Relaxed structures from a DFT study of Ge at the Σ11 (113)[1-10] symmetric tilt grain boundary in bcc Mo

They can include metastable forms and reference structures, such as a clean host or a free molecule. Learned potentials proposed many of the starting structures, and made any amorphous part.

A periodic cell (GeMo168), relaxed in r2SCAN with the first 24 atoms held:
169
Lattice="6.6838 7.3892 0 -6.6838 7.3892 0 0 0 27.1508" pbc="T T T"
Mo -1.114 4.393 0.204
Mo 3.342 4.393 0.204
Mo -5.57 7.175 0.159
Mo -1.114 7.175 0.159
Mo 3.342 7.175 0.159
Mo 1.114 11.782 0.204
Mo -1.114 1.754 0.411
Mo -3.342 9.143 0.411
Mo 1.114 9.143 0.411
Mo -3.342 6.43 1.465
Mo 1.114 6.43 1.465
Mo 5.57 6.43 1.465
Mo -3.342 3.718 1.669
Mo 1.114 3.717 1.669
Mo -1.114 11.107 1.669
Mo -5.57 8.432 25.178
Mo -1.114 8.432 25.178
Mo 3.342 8.432 25.178
Mo 1.114 3.627 25.896
Mo -1.114 11.016 25.896
Mo 3.342 11.016 25.896
Mo -3.342 6.364 26.037
Mo 1.114 6.364 26.037
Mo 5.57 6.364 26.037
Mo -5.571 8.517 2.277
Mo -1.115 8.519 2.274
Mo 3.342 8.518 2.276
Mo -1.114 5.715 2.744
Mo 3.341 5.718 2.741
Mo 1.114 13.107 2.742
Mo -1.115 3.074 3.073
Mo -3.343 10.462 3.073
Mo 1.113 10.463 3.075
Mo -3.342 7.792 3.646
Mo 1.114 7.793 3.646
Mo 5.569 7.791 3.649
Mo -3.343 5.043 4.134
Mo 1.113 5.043 4.131
Mo -1.115 12.433 4.13
Mo 1.115 2.404 4.556
Mo -1.112 9.793 4.557
Mo 3.343 9.794 4.559
Mo -5.57 7.087 5.057
Mo -1.112 7.088 5.051
Mo 3.342 7.087 5.056
Mo -1.113 4.398 5.534
Mo 3.343 4.4 5.526
Mo 1.114 11.789 5.528
Mo -1.116 1.734 5.975
Mo -3.341 9.122 5.972
Mo 1.116 9.125 5.974
Mo -3.34 6.423 6.461
Mo 1.117 6.427 6.458
Mo 5.571 6.423 6.464
Mo -3.34 3.734 6.948
Mo 1.114 3.733 6.942
Mo -1.112 11.125 6.94
Mo -5.573 8.433 7.417
Mo -1.109 8.434 7.42
Mo 3.345 8.438 7.424
Mo -1.111 5.737 7.897
Mo 3.342 5.736 7.903
Mo 1.115 13.121 7.903
Mo -3.333 10.453 8.349
Mo -1.115 3.067 8.378
Mo 1.116 10.46 8.357
Mo -3.333 7.772 8.804
Mo 1.111 7.782 8.804
Mo 5.571 7.776 8.816
Mo -3.345 5.054 9.328
Mo 1.119 5.053 9.304
Mo -1.111 12.454 9.334
Mo 1.126 2.393 9.742
Mo -1.107 9.822 9.76
Mo 3.335 9.803 9.772
Mo -5.568 7.07 10.22
Mo -1.114 7.059 10.226
Mo 3.336 7.073 10.227
Mo -1.117 4.39 10.815
Mo 3.368 4.391 10.825
Mo 1.105 11.793 10.845
Mo -3.319 9.121 11.13
Mo 1.105 9.155 11.143
Mo -1.119 1.732 11.178
Mo 1.142 6.388 11.517
Mo 5.558 6.344 11.569
Mo -3.391 6.369 11.569
Mo 1.199 3.611 12.114
Mo -3.357 3.725 12.242
Mo -1.103 11.158 12.289
Mo -5.598 8.378 12.446
Mo -1.123 8.449 12.434
Mo 3.33 8.409 12.466
Mo 5.545 7.548 13.749
Mo -3.365 7.759 13.747
Mo -1.107 2.958 13.76
Ge 0.5 5.295 13.754
Mo -1.973 5.63 13.763
Mo 3.265 5.576 13.785
Mo 1.086 7.746 13.751
Mo -3.299 10.405 13.757
Mo 1.11 10.414 13.762
Mo 1.245 13.005 13.83
Mo 3.332 8.379 15.045
Mo -5.598 8.355 15.056
Mo -1.123 8.414 15.079
Mo -1.106 11.114 15.232
Mo 3.331 11.069 15.275
Mo 1.191 3.588 15.393
Mo -3.387 6.33 15.935
Mo 5.56 6.301 15.924
Mo 1.139 6.353 15.995
Mo -1.118 1.685 16.335
Mo -3.325 9.077 16.378
Mo 1.104 9.111 16.371
Mo -1.118 4.341 16.701
Mo 3.364 4.344 16.688
Mo 1.107 11.742 16.675
Mo -5.57 7.015 17.276
Mo -1.116 7.007 17.281
Mo 3.337 7.019 17.276
Mo 3.338 9.747 17.745
Mo 1.125 2.341 17.768
Mo -1.108 9.765 17.757
Mo -3.345 4.996 18.186
Mo 1.119 4.996 18.209
Mo -1.111 12.397 18.174
Mo -3.336 7.711 18.706
Mo 1.111 7.721 18.71
Mo 5.572 7.714 18.692
Mo -1.114 3.003 19.138
Mo -3.334 10.389 19.166
Mo 1.116 10.397 19.16
Mo -1.112 5.67 19.61
Mo 3.342 5.668 19.602
Mo 1.114 13.053 19.602
Mo -5.572 8.362 20.089
Mo -1.11 8.363 20.09
Mo 3.346 8.367 20.085
Mo 1.114 3.663 20.573
Mo -1.112 11.056 20.574
Mo 3.344 11.055 20.567
Mo 5.571 6.345 21.047
Mo -3.341 6.346 21.051
Mo 1.116 6.35 21.055
Mo -1.115 1.661 21.538
Mo -3.34 9.05 21.54
Mo 1.118 9.053 21.54
Mo -1.113 4.32 21.982
Mo 3.343 4.322 21.99
Mo 1.114 11.712 21.988
Mo -5.57 6.996 22.441
Mo -1.112 6.997 22.447
Mo 3.343 6.996 22.442
Mo 3.343 9.716 22.95
Mo 1.115 2.325 22.951
Mo -1.112 9.715 22.951
Mo -3.343 4.948 23.397
Mo 1.113 4.947 23.4
Mo -1.115 12.338 23.4
Mo -3.342 7.707 23.844
Mo 1.114 7.708 23.845
Mo 5.569 7.706 23.841
Mo -1.115 2.984 24.485
Mo -3.342 10.372 24.484
Mo 1.114 10.373 24.484
Mo -1.113 5.626 24.774
Mo 3.343 5.628 24.776
Mo 1.115 13.017 24.776

A periodic cell (GeMo167), relaxed in r2SCAN with the first 24 atoms held:
168
Lattice="6.6838 7.3892 0 -6.6838 7.3892 0 0 0 27.1508" pbc="T T T"
Mo -1.114 4.393 0.204
Mo 3.342 4.393 0.204
Mo -5.57 7.175 0.159
Mo -1.114 7.175 0.159
Mo 3.342 7.175 0.159
Mo 1.114 11.782 0.204
Mo -1.114 1.754 0.411
Mo -3.342 9.143 0.411
Mo 1.114 9.143 0.411
Mo -3.342 6.43 1.465
Mo 1.114 6.43 1.465
Mo 5.57 6.43 1.465
Mo -3.342 3.718 1.669
Mo 1.114 3.717 1.669
Mo -1.114 11.107 1.669
Mo -5.57 8.432 25.178
Mo -1.114 8.432 25.178
Mo 3.342 8.432 25.178
Mo 1.114 3.627 25.896
Mo -1.114 11.016 25.896
Mo 3.342 11.016 25.896
Mo -3.342 6.364 26.037
Mo 1.114 6.364 26.037
Mo 5.57 6.364 26.037
Mo -5.57 8.521 2.284
Mo -1.114 8.521 2.283
Mo 3.341 8.52 2.284
Mo -1.115 5.721 2.752
Mo 3.341 5.721 2.751
Mo 1.113 13.111 2.752
Mo -1.115 3.079 3.084
Mo -3.343 10.468 3.086
Mo 1.113 10.469 3.086
Mo -3.342 7.797 3.656
Mo 1.114 7.797 3.656
Mo 5.569 7.797 3.658
Mo -3.343 5.052 4.146
Mo 1.113 5.052 4.146
Mo -1.114 12.441 4.146
Mo 1.115 2.412 4.572
Mo -1.113 9.801 4.572
Mo 3.343 9.802 4.572
Mo -5.57 7.097 5.072
Mo -1.114 7.099 5.069
Mo 3.342 7.097 5.072
Mo -1.114 4.412 5.548
Mo 3.343 4.411 5.548
Mo 1.113 11.8 5.548
Mo -1.114 1.745 5.991
Mo -3.342 9.135 5.996
Mo 1.114 9.134 5.995
Mo -3.342 6.439 6.481
Mo 1.117 6.44 6.482
Mo 5.571 6.437 6.483
Mo -3.342 3.746 6.967
Mo 1.115 3.746 6.968
Mo -1.114 11.135 6.969
Mo -1.113 8.45 7.449
Mo -5.571 8.453 7.446
Mo 3.344 8.454 7.446
Mo -1.113 5.753 7.917
Mo 3.346 5.751 7.929
Mo 1.112 13.14 7.929
Mo -1.112 3.086 8.388
Mo -3.338 10.472 8.388
Mo 1.113 10.471 8.389
Mo -3.345 7.8 8.842
Mo 1.118 7.801 8.842
Mo 5.571 7.801 8.844
Mo -3.348 5.076 9.341
Mo 1.122 5.077 9.341
Mo -1.113 12.467 9.36
Mo 1.119 2.453 9.808
Mo -1.113 9.837 9.804
Mo 3.34 9.843 9.806
Mo -1.113 7.078 10.246
Mo -5.569 7.089 10.251
Mo 3.343 7.089 10.251
Mo -1.112 4.41 10.827
Mo 3.351 4.418 10.889
Mo 1.109 11.808 10.887
Mo -1.112 1.767 11.187
Mo -3.343 9.166 11.186
Mo 1.121 9.166 11.187
Mo -3.365 6.359 11.581
Mo 1.139 6.358 11.581
Mo 5.572 6.357 11.595
Mo -3.35 3.771 12.317
Mo 1.125 3.77 12.317
Mo -1.113 11.146 12.32
Mo -5.558 8.41 12.467
Mo -1.112 8.434 12.458
Mo 3.334 8.41 12.467
Ge -1.113 5.667 13.371
Mo 5.571 7.608 13.738
Mo -1.114 2.97 13.758
Mo -3.349 7.6 13.752
Mo 1.127 7.601 13.751
Mo -3.333 10.372 13.771
Mo 1.108 10.372 13.772
Mo 3.352 5.611 13.928
Mo 1.104 13.001 13.925
Mo -5.567 8.376 15.04
Mo 3.345 8.375 15.04
Mo -1.11 8.317 15.059
Mo -3.337 3.698 15.245
Mo 1.113 3.699 15.246
Mo -1.111 11.051 15.231
Mo -3.361 6.288 15.916
Mo 1.136 6.287 15.915
Mo 5.572 6.285 15.871
Mo -1.111 1.688 16.34
Mo -3.341 9.083 16.333
Mo 1.118 9.083 16.333
Mo -1.112 4.342 16.68
Mo 3.356 4.327 16.653
Mo 1.105 11.716 16.654
Mo -5.559 6.999 17.234
Mo 3.335 6.998 17.234
Mo -1.112 6.996 17.276
Mo 1.118 2.364 17.719
Mo -1.111 9.74 17.723
Mo 3.343 9.753 17.72
Mo -1.113 12.389 18.148
Mo -3.346 4.996 18.171
Mo 1.121 4.996 18.172
Mo -3.346 7.709 18.672
Mo 1.123 7.709 18.672
Mo 5.572 7.706 18.663
Mo -1.112 3.004 19.126
Mo -3.338 10.386 19.133
Mo 1.114 10.386 19.132
Mo -1.112 5.664 19.596
Mo 3.346 5.66 19.578
Mo 1.113 13.049 19.578
Mo -5.575 8.359 20.061
Mo -1.112 8.36 20.071
Mo 3.35 8.359 20.061
Mo -1.112 11.048 20.549
Mo 1.117 3.658 20.552
Mo 3.342 11.047 20.553
Mo -3.345 6.343 21.034
Mo 1.119 6.343 21.034
Mo 5.571 6.341 21.029
Mo -1.112 1.655 21.521
Mo -3.34 9.045 21.52
Mo 1.116 9.045 21.52
Mo -1.113 4.317 21.972
Mo 3.343 4.319 21.972
Mo 1.114 11.707 21.972
Mo -5.57 6.993 22.428
Mo -1.113 6.993 22.434
Mo 3.344 6.993 22.428
Mo 1.115 2.32 22.938
Mo -1.113 9.711 22.941
Mo 3.343 9.71 22.938
Mo -3.343 4.945 23.388
Mo 1.115 4.946 23.387
Mo -1.115 12.336 23.384
Mo -3.342 7.703 23.835
Mo 1.115 7.704 23.835
Mo 5.57 7.703 23.833
Mo -1.113 2.981 24.475
Mo -3.342 10.37 24.474
Mo 1.114 10.371 24.474
Mo -1.113 5.625 24.768
Mo 3.343 5.626 24.768
Mo 1.114 13.015 24.768

A slab (GeMo167), relaxed in r2SCAN with the first 24 atoms held:
168
Lattice="6.6838 7.3892 0 -6.6838 7.3892 0 0 0 38.97" pbc="T T F"
Mo -5.569 8.437 18.043
Mo -1.113 8.437 18.043
Mo 3.343 8.437 18.043
Mo 1.115 3.625 18.766
Mo -1.113 11.015 18.766
Mo 3.343 11.015 18.766
Mo -3.341 6.361 18.899
Mo 1.115 6.361 18.899
Mo 5.571 6.361 18.899
Mo -1.113 4.411 20.211
Mo 3.343 4.411 20.211
Mo -5.569 7.198 20.186
Mo -1.113 7.197 20.186
Mo 3.343 7.198 20.186
Mo 1.115 11.8 20.211
Mo -1.113 1.77 20.384
Mo -3.341 9.159 20.384
Mo 1.115 9.159 20.384
Mo -3.341 6.44 21.475
Mo 1.115 6.44 21.475
Mo 5.571 6.44 21.475
Mo -3.341 3.725 21.682
Mo 1.115 3.724 21.682
Mo -1.113 11.114 21.682
Ge -3.343 7.73 6.513
Mo 1.139 7.736 6.513
Mo 5.543 7.736 6.512
Mo -1.138 2.921 6.94
Mo 1.134 10.311 6.938
Mo -3.344 10.364 6.949
Mo -1.172 5.627 7.361
Mo 3.342 5.598 7.355
Mo 1.171 13.015 7.363
Mo -5.622 8.332 7.712
Mo -1.064 8.332 7.711
Mo 3.341 8.34 7.71
Mo 1.11 3.644 8.164
Mo -1.109 11.032 8.164
Mo 3.342 10.986 8.173
Mo 1.11 6.346 8.59
Mo 5.574 6.346 8.59
Mo -3.342 6.297 8.686
Mo -3.342 9.057 9.091
Mo -1.114 1.691 9.163
Mo 1.115 9.081 9.162
Mo -1.103 4.372 9.6
Mo 3.342 4.38 9.614
Mo 1.104 11.761 9.6
Mo 3.342 7.037 10.102
Mo -5.575 7.051 10.102
Mo -1.108 7.051 10.101
Mo 1.117 2.325 10.545
Mo -1.117 9.714 10.545
Mo 3.342 9.717 10.568
Mo -3.342 4.998 11.035
Mo 1.116 5 11.036
Mo -1.116 12.388 11.035
Mo -3.343 7.685 11.514
Mo 1.109 7.681 11.511
Mo 5.574 7.68 11.511
Mo -1.115 2.984 12.005
Mo -3.342 10.367 11.985
Mo 1.115 10.374 12.006
Mo -1.117 5.664 12.463
Mo 3.342 5.668 12.468
Mo 1.116 13.053 12.463
Mo -5.571 8.363 12.943
Mo -1.113 8.362 12.942
Mo 3.343 8.354 12.947
Mo 1.116 3.65 13.399
Mo -1.116 11.04 13.399
Mo 3.342 11.038 13.419
Mo -3.342 6.342 13.876
Mo 1.115 6.344 13.881
Mo 5.571 6.343 13.882
Mo -1.112 1.649 14.37
Mo -3.341 9.043 14.368
Mo 1.112 9.039 14.37
Mo -1.112 4.321 14.839
Mo 3.342 4.32 14.835
Mo 1.113 11.711 14.838
Mo -5.569 6.998 15.293
Mo -1.113 6.999 15.293
Mo 3.342 7 15.296
Mo 1.116 2.325 15.811
Mo -1.114 9.714 15.81
Mo 3.343 9.714 15.808
Mo -3.342 4.947 16.25
Mo 1.115 4.943 16.243
Mo -1.115 12.332 16.244
Mo -3.341 7.698 16.692
Mo 1.114 7.698 16.695
Mo 5.571 7.698 16.695
Mo -1.114 2.979 17.333
Mo -3.342 10.368 17.334
Mo 1.114 10.369 17.332
Mo -1.112 5.627 17.641
Mo 3.343 5.626 17.64
Mo 1.115 13.016 17.641
Mo -5.568 8.526 22.313
Mo -1.112 8.526 22.312
Mo 3.344 8.527 22.312
Mo -1.113 5.726 22.773
Mo 3.342 5.727 22.774
Mo 1.114 13.116 22.773
Mo -1.113 3.087 23.093
Mo -3.341 10.476 23.093
Mo 1.115 10.476 23.093
Mo -3.341 7.811 23.676
Mo 1.115 7.812 23.676
Mo 5.571 7.812 23.676
Mo -3.341 5.069 24.158
Mo 1.115 5.069 24.159
Mo -1.113 12.458 24.159
Mo 1.116 2.426 24.593
Mo -1.112 9.816 24.593
Mo 3.344 9.816 24.593
Mo -5.568 7.112 25.101
Mo -1.112 7.112 25.1
Mo 3.344 7.112 25.1
Mo -1.113 4.42 25.574
Mo 3.342 4.419 25.574
Mo 1.114 11.809 25.574
Mo -1.112 1.757 26.015
Mo -3.34 9.146 26.015
Mo 1.116 9.146 26.015
Mo -3.34 6.449 26.493
Mo 1.116 6.449 26.493
Mo 5.571 6.449 26.492
Mo -3.34 3.765 26.972
Mo 1.116 3.765 26.972
Mo -1.112 11.154 26.972
Mo -5.568 8.458 27.46
Mo -1.112 8.458 27.46
Mo 3.344 8.458 27.46
Mo -1.112 5.779 27.945
Mo 3.344 5.779 27.945
Mo 1.116 13.168 27.945
Mo -1.112 3.104 28.415
Mo -3.34 10.493 28.415
Mo 1.116 10.493 28.415
Mo -3.339 7.827 28.868
Mo 1.116 7.827 28.868
Mo 5.572 7.827 28.868
Mo -3.34 5.154 29.365
Mo 1.116 5.155 29.365
Mo -1.112 12.544 29.365
Mo 1.116 2.473 29.816
Mo -1.112 9.862 29.816
Mo 3.344 9.862 29.816
Mo -5.569 7.131 30.364
Mo -1.113 7.131 30.364
Mo 3.343 7.131 30.364
Mo -1.113 4.403 30.817
Mo 3.343 4.403 30.817
Mo 1.115 11.792 30.817
Mo -1.113 1.717 31.27
Mo -3.341 9.107 31.27
Mo 1.115 9.107 31.27
Mo -3.341 6.387 31.605
Mo 1.115 6.387 31.605
Mo 5.571 6.387 31.605
Mo 1.114 3.685 32.036
Mo -1.114 11.074 32.036
Mo 3.342 11.075 32.036
Mo -5.57 8.511 32.459
Mo -1.114 8.511 32.459
Mo 3.342 8.511 32.459

A slab (GeMo167), relaxed in r2SCAN with the first 24 atoms held:
168
Lattice="6.6838 7.3892 0 -6.6838 7.3892 0 0 0 38.97" pbc="T T F"
Mo -5.569 8.437 18.043
Mo -1.113 8.437 18.043
Mo 3.343 8.437 18.043
Mo 1.115 3.625 18.766
Mo -1.113 11.015 18.766
Mo 3.343 11.015 18.766
Mo -3.341 6.361 18.899
Mo 1.115 6.361 18.899
Mo 5.571 6.361 18.899
Mo -1.113 4.411 20.211
Mo 3.343 4.411 20.211
Mo -5.569 7.198 20.186
Mo -1.113 7.197 20.186
Mo 3.343 7.198 20.186
Mo 1.115 11.8 20.211
Mo -1.113 1.77 20.384
Mo -3.341 9.159 20.384
Mo 1.115 9.159 20.384
Mo -3.341 6.44 21.475
Mo 1.115 6.44 21.475
Mo 5.571 6.44 21.475
Mo -3.341 3.725 21.682
Mo 1.115 3.724 21.682
Mo -1.113 11.114 21.682
Mo -3.34 7.507 6.549
Mo 1.114 7.765 6.503
Mo 5.57 7.762 6.503
Mo -1.121 2.927 6.948
Ge -3.342 10.244 6.856
Mo 1.12 10.313 6.948
Mo -1.105 5.672 7.347
Mo 1.107 13.059 7.349
Mo 3.341 5.535 7.384
Mo 3.343 8.329 7.68
Mo -5.531 8.356 7.696
Mo -1.152 8.356 7.696
Mo 1.083 3.644 8.171
Mo -1.081 11.034 8.171
Mo 3.345 11.039 8.168
Mo 1.128 6.371 8.588
Mo 5.557 6.371 8.586
Mo -3.341 6.332 8.665
Mo -1.113 1.697 9.15
Mo -3.339 9.03 9.227
Mo 1.117 9.087 9.15
Mo 3.343 4.343 9.584
Mo -1.104 4.381 9.608
Mo 1.107 11.772 9.607
Mo 3.343 7.045 10.092
Mo -5.583 7.052 10.093
Mo -1.098 7.05 10.094
Mo 3.343 9.718 10.546
Mo 1.113 2.329 10.552
Mo -1.11 9.719 10.553
Mo 1.115 5.001 11.034
Mo -1.113 12.39 11.034
Mo -3.341 5.005 11.056
Mo -3.341 7.686 11.525
Mo 1.119 7.683 11.511
Mo 5.567 7.683 11.51
Mo -1.106 2.986 12.001
Mo -3.341 10.379 12.018
Mo 1.109 10.376 12.002
Mo 3.343 5.661 12.448
Mo -1.114 5.668 12.464
Mo 1.116 13.057 12.465
Mo -5.568 8.361 12.944
Mo -1.113 8.361 12.943
Mo 3.344 8.363 12.944
Mo 1.114 3.655 13.4
Mo -1.112 11.044 13.4
Mo 3.343 11.041 13.399
Mo -3.341 6.345 13.904
Mo 1.118 6.346 13.879
Mo 5.568 6.346 13.88
Mo -1.114 1.654 14.369
Mo -3.341 9.044 14.368
Mo 1.117 9.043 14.369
Mo -1.111 4.321 14.841
Mo 3.342 4.325 14.844
Mo 1.112 11.711 14.841
Mo -5.571 7.001 15.294
Mo -1.111 7.001 15.294
Mo 3.343 7 15.29
Mo 1.115 2.324 15.811
Mo -1.113 9.714 15.811
Mo 3.343 9.714 15.812
Mo -3.341 4.946 16.238
Mo 1.116 4.946 16.244
Mo -1.115 12.334 16.243
Mo -3.342 7.704 16.706
Mo 1.116 7.699 16.695
Mo 5.569 7.698 16.695
Mo -1.114 2.981 17.333
Mo -3.341 10.37 17.332
Mo 1.114 10.371 17.332
Mo -1.112 5.627 17.643
Mo 3.343 5.629 17.643
Mo 1.115 13.016 17.643
Mo -5.568 8.527 22.312
Mo -1.112 8.527 22.312
Mo 3.344 8.527 22.312
Mo -1.114 5.727 22.774
Mo 3.342 5.727 22.774
Mo 1.114 13.116 22.774
Mo -1.113 3.087 23.093
Mo -3.341 10.477 23.093
Mo 1.115 10.477 23.093
Mo -3.341 7.812 23.675
Mo 1.115 7.812 23.676
Mo 5.571 7.812 23.676
Mo -3.341 5.069 24.159
Mo 1.115 5.069 24.159
Mo -1.113 12.458 24.159
Mo 1.116 2.427 24.593
Mo -1.112 9.816 24.593
Mo 3.344 9.816 24.593
Mo -5.568 7.113 25.101
Mo -1.112 7.113 25.1
Mo 3.343 7.113 25.101
Mo -1.114 4.42 25.574
Mo 3.342 4.42 25.574
Mo 1.114 11.809 25.574
Mo -1.112 1.758 26.015
Mo -3.34 9.147 26.015
Mo 1.116 9.147 26.015
Mo -3.34 6.45 26.492
Mo 1.115 6.45 26.493
Mo 5.571 6.45 26.493
Mo -3.34 3.766 26.973
Mo 1.115 3.766 26.973
Mo -1.112 11.155 26.973
Mo -5.568 8.459 27.46
Mo -1.112 8.459 27.46
Mo 3.343 8.459 27.46
Mo -1.112 5.78 27.945
Mo 3.344 5.78 27.945
Mo 1.116 13.169 27.945
Mo -1.112 3.105 28.415
Mo -3.34 10.494 28.414
Mo 1.116 10.494 28.414
Mo -3.34 7.828 28.869
Mo 1.116 7.828 28.869
Mo 5.572 7.828 28.869
Mo -3.34 5.156 29.365
Mo 1.116 5.155 29.365
Mo -1.112 12.545 29.365
Mo 1.116 2.473 29.816
Mo -1.112 9.863 29.816
Mo 3.344 9.863 29.816
Mo -5.569 7.132 30.364
Mo -1.113 7.132 30.364
Mo 3.343 7.132 30.364
Mo -1.113 4.404 30.817
Mo 3.342 4.404 30.817
Mo 1.114 11.793 30.817
Mo -1.113 1.719 31.27
Mo -3.341 9.108 31.27
Mo 1.115 9.108 31.27
Mo -3.341 6.388 31.605
Mo 1.115 6.388 31.605
Mo 5.571 6.388 31.605
Mo 1.114 3.686 32.036
Mo -1.114 11.076 32.036
Mo 3.342 11.076 32.036
Mo -5.57 8.512 32.46
Mo -1.114 8.512 32.46
Mo 3.342 8.512 32.46

A slab (GeMo168), relaxed in r2SCAN with the first 24 atoms held:
169
Lattice="6.6838 7.3892 0 -6.6838 7.3892 0 0 0 38.97" pbc="T T F"
Mo -5.569 8.437 18.043
Mo -1.113 8.437 18.043
Mo 3.343 8.437 18.043
Mo 1.115 3.625 18.766
Mo -1.113 11.015 18.766
Mo 3.343 11.015 18.766
Mo -3.341 6.361 18.899
Mo 1.115 6.361 18.899
Mo 5.571 6.361 18.899
Mo -1.113 4.411 20.211
Mo 3.343 4.411 20.211
Mo -5.569 7.198 20.186
Mo -1.113 7.197 20.186
Mo 3.343 7.198 20.186
Mo 1.115 11.8 20.211
Mo -1.113 1.77 20.384
Mo -3.341 9.159 20.384
Mo 1.115 9.159 20.384
Mo -3.341 6.44 21.475
Mo 1.115 6.44 21.475
Mo 5.571 6.44 21.475
Mo -3.341 3.725 21.682
Mo 1.115 3.724 21.682
Mo -1.113 11.114 21.682
Mo -3.344 7.728 6.513
Mo 1.112 7.728 6.513
Mo 5.568 7.728 6.513
Mo -1.116 2.901 6.933
Mo -3.344 10.29 6.933
Mo 1.112 10.29 6.933
Mo -1.115 5.6 7.366
Mo 3.341 5.6 7.366
Mo 1.113 12.989 7.366
Mo -5.57 8.326 7.699
Mo -1.114 8.326 7.699
Mo 3.341 8.326 7.699
Mo 1.114 3.62 8.157
Mo -1.114 11.01 8.157
Mo 3.342 11.01 8.157
Mo -3.342 6.35 8.604
Mo 1.114 6.35 8.604
Mo 5.57 6.35 8.604
Mo -1.113 1.691 9.157
Mo -3.341 9.08 9.157
Mo 1.115 9.08 9.157
Mo -1.113 4.372 9.605
Mo 3.343 4.372 9.605
Mo 1.116 11.761 9.605
Mo -5.569 7.043 10.102
Mo -1.113 7.043 10.102
Mo 3.343 7.043 10.102
Mo 1.115 2.325 10.552
Mo -1.113 9.714 10.552
Mo 3.343 9.714 10.552
Mo -3.341 4.999 11.035
Mo 1.114 4.999 11.035
Mo -1.114 12.388 11.035
Mo -3.342 7.679 11.515
Mo 1.114 7.679 11.515
Mo 5.57 7.679 11.515
Mo -1.113 2.984 12.008
Mo -3.341 10.374 12.008
Mo 1.115 10.374 12.008
Mo -1.114 5.663 12.465
Mo 3.342 5.663 12.465
Mo 1.114 13.053 12.465
Mo -5.569 8.36 12.944
Mo -1.113 8.36 12.944
Mo 3.343 8.36 12.944
Mo 1.114 3.65 13.4
Mo -1.113 11.039 13.4
Mo 3.342 11.039 13.4
Mo -3.341 6.343 13.88
Mo 1.115 6.343 13.88
Mo 5.571 6.343 13.88
Mo -1.113 1.651 14.368
Mo -3.341 9.04 14.368
Mo 1.115 9.04 14.368
Mo -1.113 4.322 14.841
Mo 3.342 4.321 14.841
Mo 1.114 11.711 14.841
Mo -5.569 6.999 15.293
Mo -1.113 6.999 15.293
Mo 3.343 6.999 15.293
Mo 1.115 2.323 15.811
Mo -1.113 9.712 15.811
Mo 3.343 9.712 15.811
Mo -3.342 4.943 16.244
Mo 1.114 4.942 16.244
Mo -1.114 12.332 16.243
Mo -3.341 7.697 16.694
Mo 1.114 7.697 16.695
Mo 5.57 7.697 16.695
Mo -1.114 2.978 17.333
Mo -3.342 10.367 17.333
Mo 1.114 10.368 17.333
Mo -1.113 5.626 17.643
Mo 3.343 5.626 17.643
Mo 1.115 13.016 17.643
Mo -5.568 8.528 22.312
Mo -1.112 8.528 22.311
Mo 3.343 8.528 22.311
Mo -1.112 5.728 22.774
Mo 3.342 5.727 22.774
Mo 1.113 13.117 22.774
Mo -1.113 3.089 23.096
Mo -3.341 10.478 23.09
Mo 1.115 10.478 23.096
Mo -3.341 7.81 23.675
Mo 1.115 7.813 23.676
Mo 5.571 7.813 23.676
Mo -3.341 5.068 24.158
Mo 1.115 5.07 24.158
Mo -1.112 12.459 24.158
Mo 1.116 2.428 24.594
Mo -1.113 9.816 24.593
Mo 3.344 9.814 24.594
Mo -5.569 7.111 25.099
Mo -1.111 7.111 25.098
Mo 3.344 7.112 25.101
Mo -1.113 4.416 25.571
Mo 3.342 4.423 25.576
Mo 1.114 11.805 25.571
Mo -1.112 1.756 26.015
Mo 1.116 9.145 26.016
Mo -3.34 9.152 26.006
Mo -3.34 6.445 26.489
Mo 1.115 6.449 26.494
Mo 5.572 6.449 26.494
Mo -3.34 3.76 26.972
Mo 1.119 3.768 26.973
Mo -1.116 11.157 26.972
Mo -5.569 8.46 27.461
Mo -1.112 8.46 27.461
Mo 3.344 8.456 27.464
Mo -1.103 5.783 27.95
Mo 3.343 5.782 27.956
Mo 1.107 13.172 27.95
Mo -1.113 3.103 28.419
Mo -3.341 10.491 28.417
Mo 1.116 10.492 28.419
Mo -3.34 7.819 28.844
Mo 1.115 7.831 28.878
Mo 5.573 7.83 28.877
Mo -3.34 5.15 29.368
Mo 1.116 5.152 29.367
Mo -1.115 12.541 29.366
Mo 1.108 2.471 29.804
Mo 3.344 9.848 29.826
Mo -1.104 9.86 29.804
Mo -5.576 7.118 30.361
Mo -1.106 7.12 30.361
Mo 3.342 7.14 30.375
Mo -1.137 4.41 30.811
Mo 3.344 4.43 30.835
Mo 1.14 11.799 30.811
Mo -3.341 9.06 31.205
Mo -1.093 1.716 31.295
Mo 1.095 9.107 31.296
Mo -3.341 6.359 31.579
Mo 1.071 6.393 31.61
Mo 5.616 6.391 31.61
Mo 3.343 11.05 32.047
Mo 1.12 3.708 32.068
Mo -1.118 11.098 32.068
Mo 3.342 8.52 32.477
Mo -5.528 8.577 32.496
Mo -1.154 8.58 32.497
Ge -3.34 10.511 33.376
